Simulation summary

compound & symmetry & method & B_0 [GPa] \\
\hline
Sr₂CN₂F₂ & P-3m1, No. 164 & PET-MAD-S 1.6 (machine-learned potential) & 69 \\
Sc6InN7 & Immm & MACE-MPA-0 (machine-learned potential) & 185 \\
AlGaLa & C2/m, No. 12 & GGA-PBEsol & 68 \\
NbAlBa₂O₆ & Fm-3m, No. 225 & GGA-PBEsol & 174 \\